Experiment gives InSb (F-43m) a band gap of 0.17 eV (ZnS type, 298 K). According to HSE06 hybrid DFT, InSb has a calculated least direct gap of 0.37 eV.
At the r²SCAN+rVV10 level, cubic Li2Cd3Te4 in #215 shows a lowest optical vibration at Γ of 32 cm⁻¹ and a top vibration frequency of 298 cm⁻¹.